Computed values

BiRh$_{3}$Te$_{2}$ (Cmcm) by r2SCAN+rVV10 -> cell volume per atom 20 Å^3/atom